Calculated properties

compound; case; method; remark; result
a free-standing (100) film of 6 cation layers cut from polar orthorhombic (Pca21) Hf0.5Zr0.5O2; polar axis c, Hf and Zr in alternate planes, with 2 HF taken up on each face per 26 Å² cell; r²SCAN on r²SCAN+rVV10 geometries; "not checked against measurements; the bare film is only metastable"; total-energy change on adsorption per HF added to the pristine slab (negative if stabilizing) -2.012 eV
a free-standing (100) film of 6 cation layers cut from non-polar orthorhombic (Pbcn) ZrO2; indexed on a 5.0 × 5.6 × 5.2 Å cell, with 1 H2O taken up on each face per 29 Å² cell; LDA on r²SCAN+rVV10 geometries; "the same calculation in r2SCAN+rVV10 missed its lab check; the Pbcn crystal isn't quite a minimum; the bare film is only metastable"; total-energy change on adsorption per H2O added to the pristine slab (negative if stabilizing) -2.500 eV
freestanding HfO2 membrane with (011) faces and 8 cation layers, derived from the polar oIII polymorph (Pca2_1); polar along c, each face carrying 1 HF per 37 Å² surface cell; one-shot HSE06 on r²SCAN+rVV10 orbitals and geometries; "not checked against measurements; includes the effect of the field from its faces' net charge; the bare film is only metastable; it may have no barrier to the lower form; only metastable"; total-energy change on adsorption per HF added to the pristine slab (negative if stabilizing) -2.477 eV